Computed values

r2SCAN predicts that Cu1 Y1 Zr1 [P4/nmm] has a λ at the reflectance dip of 480 nm and a reflectance at the dip of 45 %.